Simulation summary

According to RPBE, interstitial C at the asymmetric 61.9° grain boundary (1 -5 5)/(-7 -1 1) (Σ17) in fluorite CoSi2 (site ranked 56 of 107 from the most stable by a learned potential, 0.99 solute atoms per nm²) (remark: not checked against measurements; may depend on the cell's size) has an E_seg (vs. most stable site in bulk CoSi2, negative = bound) of 0.31 eV.